Hf₂Zr₂Mo₃Mn₅ [#187] | r2SCAN | bulk modulus: 119 GPa
Al3BC3 [Pnma] | r2SCAN | bulk modulus: 159 GPa [experiment: Al3BC3 (phase not stated): bulk modulus = 123 GPa (ceramic)]
InGeTe [#166] | r2SCAN+rVV10 | bulk modulus: 29 GPa
ordered Mg₀.₁₂₅Zn₀.₈₇₅Se [#216] | r2SCAN | bulk modulus: 63 GPa
CuNb₂O₆ [#60] | r2SCAN+U | bulk modulus: 142 GPa
Lu4FeCo3C4 [P42/mmc] | r2SCAN | bulk modulus: 142 GPa
Cr2Mn2Fe2Si5 [Ibam] | PBEsol | bulk modulus: 217 GPa
FeAsO₃ [#148] | r2SCAN+U+rVV10 | bulk modulus: 49 GPa